| formula | symmetry | system | theory | remark | shortest H–neighbor distance in the first coordination shell [Å] | maximum first-shell bond length around hydrogen [Å] |
|---|---|---|---|---|---|---|
| CsHF | C2/m, No. 12 | 1.5 GPa | r²SCAN | doubtful: two programs disagree under PBEsol | 0.757 | 0.757 |
| H4SnP2F2 | C2/m | - | r2SCAN+D3(BJ) | - | 1.405 | 1.412 |